DFT results

1. thallium cerium tin sulfide (Tl3Ce3SnS8) (R-3m, No. 166): r²SCAN+rVV10 cell volume per atom 28.8 Å3/atom
2. lanthanum manganese indium selenide (LaMnInSe3) (Cmcm, No. 63): r²SCAN+rVV10 Mn quadrupolar coupling magnitude 25.5 MHz, highest-frequency Mn NQR line 7.37 MHz, Vzz at the In nucleus -1.80 ×10²¹ V/m², asymmetry parameter η of the In EFG tensor 0.81, In quadrupolar coupling magnitude 33.6 MHz, highest-frequency In NQR line 5.29 MHz
3. TlPuV2O8 (C2/m): r²SCAN nearest-neighbour V–O distance 1.61 Å, nearest-neighbour Pu–O distance 2.11 Å, nearest-neighbour Tl–O distance 2.92 Å
4. Sc-Zn-Al compound Sc2Zn15Al2 (R-3m, No. 166): r²SCAN 3d orbital population per Sc atom (occupied states) 2.4, band center ε_3d − EF of occupied Sc states -1.81 eV, 3d orbital population per Zn atom (occupied states) 10, band center ε_3d − EF of occupied Zn states -8.12 eV, 3p orbital population per Al atom (occupied states) 3.3, band center ε_3p − EF of occupied Al states -4.16 eV
5. AsCdO5Tl (C2/c, No. 15): r²SCAN electron DOS mass mde 0.26 m_e, effective density of states in the conduction band at 300 K 3.3e+18 cm^-3, energy distance from the lowest conduction band to the next 3.71 eV, hole effective mass mh* 1.9 m_e, hole density-of-states effective mass 2.0 m_e, Nv at 300 K 7.3e+19 cm^-3
6. Ba-Cu-Ga compound BaCu5Ga7 (Imm2, No. 44): r²SCAN average Bader volume of Ba 22.7 Å^3, average Bader volume of Cu 13.9 Å^3, average Bader volume of Ga 16.4 Å^3
7. O7P2SnZn (P-1, No. 2): r²SCAN shifted to the HSE06 gap refractive index at 589 nm at 43° to the c axis 1.72, refractive index at 589 nm for light polarized at 24° to a 1.76, refractive index at 589 nm for light polarized at 55° to b 1.84
8. copper chromium niobium sulfide (Cu2Cr3NbS8) (P2221, No. 17): r²SCAN theoretical bandgap 0.00 eV
9. rubidium gold fluoride (RbAuF6) (R-3, No. 148): r²SCAN heat of formation -1.71 eV per atom
10. cuprite (Cu2O): r²SCAN Vzz at the Cu nucleus -8.05 ×10²¹ V/m², asymmetry parameter η of the Cu EFG tensor 0.00, Cu quadrupolar coupling magnitude 42.8 MHz, highest-frequency Cu NQR line 21.4 MHz, Vzz at the O nucleus 0.00 ×10²¹ V/m²
11. Mg-Pd-Sn compound Mg2Pd2Sn (P4/mbm, No. 127): r²SCAN reflectance (λ = 450 nm) 66 %, reflectance (λ = 550 nm) 73 %, reflectance (λ = 633 nm) 76 %, reflectance (λ = 650 nm) 77 %
12. Ca3Au2Ga (P4/mmm): r²SCAN interband ε2 at 3 eV 6.2, interband ε2 at 5 eV 5.1